Compound & Case & Theory & Remark & Smallest bond length d(Hf–O) [angstrom] & max. Hf-O bond distance [angstrom] & Bond length between surface Hf and adsorbate O [angstrom] \\
\hline
bare amorphous HfO$_2$ substrate & surface Hf atom (bonded to 5 O, and to O of the adsorbate; 1.8 Å below the adsorbate-free surface's top heavy atom) beside reacted acetylacetone (enol) (split into C5H7O2 (on Hf) and H (on O)), coverage 0.84 per nm² & r2SCAN+rVV10 & one small patch, and a learned potential made the glass; other products may be lower & 2.04 & 2.14 & 2.10 \\